Simulation summary

Crystal, Space group, System, Functional, Remark, Result
m-hafnia, -, "Sn–Sn defect pair (Sn_Hf–Sn_Hf), charge 0", r2SCAN meta-GGA, -, Bader charge of O (one atom 1.2 Å from the defect's centre) -1.29 e; Bader charge of O (one atom 1.5 Å from the defect's centre) -1.33 e; Bader charge of O (one atom 2.5 Å from the defect's centre) -1.29 e; Bader charge of O (one atom 2.6 Å from the defect's centre) -1.33 e; Bader charge of O (mean over 2 atoms 2.8 Å from the defect's centre) -1.34 e; Bader charge of O (mean over 2 atoms 3.1 Å from the defect's centre) -1.29 e
clean α-Al₂O₃(0001), -, "O atom (bonded to H and C) of intact adsorbed EtCOOH, coverage 0.73 per nm²", r2SCAN on r2SCAN+rVV10 geometries, "at best metastable, as a reacted form is lower; less sure, as electrons probably drifted into a level that the hole pulls down", "Bader charge of O (with the core hole, counting its charge) -0.73 e; adsorbate's gain of Bader electrons with the core hole (which overstates the charge transfer) 0.19"
quartz (silica), P3₂21, "O–Ge defect pair (Oᵢ–Ge_Si), charge 0, atom: O with 1 O at 1.48 Å and 1 Si at 1.66 Å, part of the defect", r2SCAN meta-GGA, -, Bader charge of O (ground state) -0.81 e; change in the Bader charge of O (from the perfect crystal) 0.82 e
clean Rh(111) surface, -, "O atom (in C2CoNO3; bonded to N) of reacted Co(CO)3(NO) (split into C2CoNO3 (on Rh) and CO (on Rh)), coverage 1.01 per nm²", r2SCAN on r2SCAN+rVV10 geometries, "other products may be lower; a charge-transfer final state, so the main line may lie higher", "Bader charge of O (with the core hole, counting its charge) -0.45 e; adsorbate's gain of Bader electrons with the core hole (which overstates the charge transfer) 0.99"
"Si(100)-(2×1), with one OH and one H on each dimer, and every OH on the same side of the row", -, "surface O atom (bonded to Si, and to Zr of the adsorbate; 0.1 Å above the adsorbate-free surface's top heavy atom) beside reacted ZrCp(NMe2)3 (turned into C11H24N3Zr (with H from the slab, on O)), coverage 0.85 per nm²", r2SCAN on r2SCAN+rVV10 geometries, other products may be lower, "Bader charge of O (ground state) -1.50 e; Bader charge of O (with the core hole, counting its charge) -0.90 e"
monoclinic gallium(III) oxide, -, "As-for-Ga substitution, charge +2, on the Ga site with 4 O at 1.84 to 1.87 Å", r2SCAN meta-GGA, -, Bader charge of O (mean over 4 atoms 1.7 Å from the defect's centre) -1.21 e; Bader charge of Ga (mean over 2 atoms 3.1 Å from the defect's centre) 1.92 e; Bader charge of O (mean over 3 atoms 3.3 Å from the defect's centre) -1.29 e; Bader charge of Ga (one atom 3.3 Å from the defect's centre) 2.00 e; Bader charge of Ga (mean over 2 atoms 3.4 Å from the defect's centre) 2.00 e; Bader charge of O (mean over 3 atoms 3.4 Å from the defect's centre) -1.29 e
Ru(0001) surface with a 1/4 ML p(2×2) oxygen adlayer in hcp hollow sites, -, "O atom (bonded to C, and to Ru of the surface; one of 3 alike) of intact adsorbed tricarbonyl(2,3-dimethylbutadiene)ruthenium, coverage 0.99 per nm²", r2SCAN on r2SCAN+rVV10 geometries, "at best metastable, as a reacted form is lower", "Bader charge of O (ground state) -1.12 e; Bader charge of O (with the core hole, counting its charge) -0.74 e; adsorbate's gain of Bader electrons with the core hole (which overstates the charge transfer) 0.85; range of the initial-state O 1s shifts over the like atoms (highest less lowest) 0.08 eV"
cubic indium(III) oxide, -, "Hg-for-In substitution, charge +1, on the In site with 6 O at 2.13 to 2.23 Å", r2SCAN meta-GGA, -, Bader charge of O (mean over 2 atoms 4.6 Å from the defect's centre) -1.27 e
"hydroxylated wurtzite ZnO(0001), with 5.6 bridging OH per nm²", -, "surface O atom (bonded to H and 2 Zn; accepting an H bond from O; 0.3 Å above the adsorbate-free surface's top heavy atom) beside reacted acetylacetone (enol) (split into C5H7O2 (on Zn) and H (on O)), coverage 0.92 per nm²", r2SCAN on r2SCAN+rVV10 geometries, the slab has an unscreened polarization field; other products may be lower, "Bader charge of O (ground state) -1.28 e; Bader charge of O (with the core hole, counting its charge) -0.84 e"
"Mo(110), with half a layer of O in threefold hollows (2×1)", -, "surface O atom (bonded to 3 Mo, and to Hf of the adsorbate; 0.2 Å above the adsorbate-free surface's top heavy atom; one of 2 alike) beside reacted HfCl4 (split into Cl3Hf (on Mo and O) and Cl (on Mo)), coverage 0.89 per nm²", r2SCAN on r2SCAN+rVV10 geometries, other products may be lower, "Bader charge of O (ground state) -1.21 e; Bader charge of O (with the core hole, counting its charge) -0.80 e; range of the initial-state O 1s shifts over the like atoms (highest less lowest) 0.16 eV"
unpassivated germanium (100) in the p(2×2) tilted-dimer structure, -, "O atom (in CO; bonded to C) of reacted Mo(CO)6 (split into C5MoO5 (on Ge) and CO (on Ge)), coverage 0.78 per nm²", r2SCAN on r2SCAN+rVV10 geometries, "other products may be lower; less sure, as electrons probably drifted into a level that the hole pulls down", "Bader charge of O (with the core hole, counting its charge) -0.69 e; adsorbate's gain of Bader electrons with the core hole (which overstates the charge transfer) 0.73"
hexagonal La2O3, P-3m1, "Ge on La's site, charge -1, atom: O with 3 La at 2.30 to 2.34 Å, 3.2 Å from the defect", r2SCAN meta-GGA, -, Bader charge of O (ground state) -1.34 e; change in the Bader charge of O (from the perfect crystal) 0.03 e
clean RuAl(110), -, "O atom (in C4H10AlO; bonded to C and Al, and to Al of the surface) of reacted AlMe2(OiPr) (split into C4H10AlO (on Al and Ru) and CH3 (on Ru)), coverage 1.00 per nm²", r2SCAN on r2SCAN+rVV10 geometries, other products may be lower, "Bader charge of O (ground state) -1.47 e; Bader charge of O (with the core hole, counting its charge) -0.88 e; adsorbate's gain of Bader electrons with the core hole (which overstates the charge transfer) 0.45"
amorphous InGaZnO₄ with a surface OH density of 6.9 nm⁻², -, "O atom (in C3H8AlO2; bonded to H and Al) of the adsorbed product of the step O-AlMe(OiPr)* + H2O → O-Al(OH)(OiPr)* + CH4 (earlier: AlMe2(OiPr) monomer binds at O-H and loses Me as CH4), coverage 0.86 per nm²", r2SCAN on r2SCAN+rVV10 geometries, "one small patch, and a learned potential made the glass; the surface is metastable, as it has a lower form; the product may have lower forms", "Bader charge of O (ground state) -1.46 e; Bader charge of O (with the core hole, counting its charge) -0.96 e; adsorbate's gain of Bader electrons with the core hole (which overstates the charge transfer) 0.14"
clean W(110) surface, -, "O atom (bonded to 3 W of the surface) of reacted MoOCl4 (split into Cl2Mo (on W), O (on W) and 2 × Cl (on W)), coverage 0.88 per nm²", r2SCAN on r2SCAN+rVV10 geometries, other products may be lower, "Bader charge of O (ground state) -1.15 e; Bader charge of O (with the core hole, counting its charge) -0.78 e; adsorbate's gain of Bader electrons with the core hole (which overstates the charge transfer) 0.67"
TiN(001)/m-HfO₂(010)/TiN(001) (+7.5 O/nm²), -, O atom (bonded to 4 Hf at 2.06 to 2.38 Å; 4.5 Å into the monoclinic HfO2(010) from the electrode's outer plane) in a stack, r2SCAN meta-GGA, one small model of the interface, Bader charge of O (ground state) -1.38 e; gain of electrons on the atom with a core hole (in the bands within about 1 eV of the Fermi level) 0.00
rutile tin dioxide, -, "Ta–Al defect pair (Ta_Sn–Al_Sn), charge 0", r2SCAN meta-GGA, -, Bader charge of O (mean over 2 atoms 1.3 Å from the defect's centre) -1.30 e; Bader charge of O (mean over 2 atoms 2.4 Å from the defect's centre) -1.36 e; Bader charge of O (mean over 2 atoms 2.6 Å from the defect's centre) -1.27 e; Bader charge of O (mean over 2 atoms 3.3 Å from the defect's centre) -1.38 e; Bader charge of O (mean over 2 atoms 3.4 Å from the defect's centre) -1.28 e; Bader charge of O (mean over 2 atoms 4.0 Å from the defect's centre) -1.29 e
"hydroxylated bixbyite Y2O3(111), with 3.1 bridging OH per nm²", -, "surface O atom (bonded to 2 Y, and to Hf of the adsorbate; 0.3 Å above the adsorbate-free surface's top heavy atom) beside the adsorbed product of the step O-H* + HfCl4 → O-HfCl3* + HCl, coverage 0.52 per nm²", r2SCAN on r2SCAN+rVV10 geometries, the product may have lower forms, "Bader charge of O (ground state) -1.29 e; Bader charge of O (with the core hole, counting its charge) -0.78 e"
rutile (titanium dioxide), -, "F-for-O substitution, charge +1, atom: O with 3 Ti at 1.82 to 2.02 Å, 3.9 Å from the defect", r2SCAN meta-GGA, -, Bader charge of O (ground state) -1.14 e; change in the Bader charge of O (from the perfect crystal) 0.03 e
copper(I) oxide, Pn3̄m, "Na-for-Cu substitution, charge 0, atom: O with 3 Cu at 1.81 Å and 1 Na at 2.10 Å, 2.1 Å from the defect", r2SCAN meta-GGA, -, Bader charge of O (ground state) -1.14 e; change in the Bader charge of O (from the perfect crystal) -0.04 e
monoclinic zirconium dioxide, -, "O vacancy defect, charge 0, on the O site with 4 Zr at 2.15 to 2.27 Å", r2SCAN meta-GGA, the vacancy's electrons may be shared out unevenly, Bader charge of O (mean over 2 atoms 2.6 Å from the defect's centre) -1.38 e; Bader charge of O (one atom 2.7 Å from the defect's centre) -1.37 e; Bader charge of O (one atom 2.9 Å from the defect's centre) -1.31 e; Bader charge of O (mean over 2 atoms 3.0 Å from the defect's centre) -1.31 e; Bader charge of O (one atom 3.3 Å from the defect's centre) -1.30 e; Bader charge of O (one atom 3.6 Å from the defect's centre) -1.30 e
clean InP(110), -, "O atom (bonded to C, and to In of the surface) of intact adsorbed acetic acid, coverage 0.68 per nm²", r2SCAN on r2SCAN+rVV10 geometries, "less sure, as electrons probably drifted into a level that the hole pulls down", "Bader charge of O (with the core hole, counting its charge) -0.74 e; adsorbate's gain of Bader electrons with the core hole (which overstates the charge transfer) 0.22"